First-principles data

orthorhombic barium titanium oxide | PBEsol+U (remark: doubtful) | computed electronic band gap: 2.07 eV; vs expt.: BaTiO3 (P4mm): band gap 3.2 eV (undoped)
barium manganite (BaMnO3) (#186) | MACE-MPA-0 (machine-learned potential) (remark: not the ground state) | energy per atom referenced to the P63cm structure: 4.970 meV atom⁻¹
antiperovskite Ca3SnO, +2.25% uniaxial strain along [001] | DFT-LDA | E(ε) − E(0): 3.621 meV atom⁻¹ | tension-positive uniaxial stress: 2.374 GPa
Pd2Ge (P63/mmc), at 10 GPa | WC | computed electronic band gap: 0.00 eV
W2Se3S, nanosheet, +1% uniaxial strain along a shortest lattice vector | GFN1-xTB (tight binding) | electron effective mass: 0.44 m0
SiGe (P-6m2) | r2SCAN meta-GGA | Voigt–Reuss–Hill shear modulus: 62.74 GPa | Young's modulus (Voigt–Reuss–Hill average): 150.8 GPa | second-order elastic constant C11: 179.4 GPa | second-order elastic constant C12: 45.06 GPa | second-order elastic constant C13: 26.68 GPa
Cd2Bi (P63/mmc), at 6 GPa | GGA-PBE | volume per atom: 24.1 Å3/atom
PbGe (F-43m) | MS2 | volume per atom: 31.7 Å3/atom
InGaNAs (R3m) | GGA-PBEsol | ΔE_f: 0.17 eV/atom
Ta4Ag (#139) | GGA-PBEsol | volume per atom: 17.5 Å3/atom
SnSi4CGe4 (#160), at 3 GPa | DFT-LDA | volume per atom: 19.2 Å3/atom
A-gadolinium(III) oxide, +0.5% biaxial strain in the (0001) plane | LDA (VWN) (remark: doubtful: it includes the strain energy of another functional's geometry) | E(ε) − E(0): 2.599 meV atom⁻¹
double perovskite BYNO, +0.75% biaxial strain in the (001) plane | PET-MAD-S 1.6 (machine-learned potential) | E(ε) − E(0): 1.602 meV atom⁻¹ | mean biaxial stress (tension positive): 2.251 GPa
MoAg (#65), +1.6% biaxial strain in the (001) plane | GGA-PBEsol | volume per atom: 16.0 Å3/atom
Sc3CoB2C2 (#44), -1% biaxial strain in the (010) plane | GGA-PBEsol | a-axis lattice constant: 3.443 Å | unit-cell edge length b: 4.455 Å | c lattice constant: 12.01 Å | volumetric mass density: 4.316 g/cm3 | average nearest-neighbor distance: 1.905 Å | minimum first-shell distance around Co: 2.057 Å
η-Cu2In (#194) | rev-vdW-DF2 | ΔE_f: 0.09 eV/atom; vs expt.: formation enthalpy -24 kJ/mol, or -0.0829 eV/atom (η)